Simulation summary

Crystal & System & Theory & Remark & Molecular adsorption energy (negative if bound) [eV] \\
\hline
bare Ru(0001) & RuO4 adsorbed, 1.01 nm² cell & optB88-vdW//r2SCAN+rVV10 & not checked against measurements; a lower, reacted state exists & -4.15 \\
OH-terminated amorphous SiO$_{2}$ (4.1 OH nm⁻²) & HfI4 adsorbed on a full inhibitor layer of trimethoxy(propyl)silane (bound by Si(nPr)(OMe)3 + H* → SiC5H13O2* + CH4O; 2.8 per nm²), cell footprint 1.45 nm² & optB88-vdW//r2SCAN+rVV10 & not checked against measurements; one patch of a glass that a learned potential made; the slab has a lower form & -0.67 \\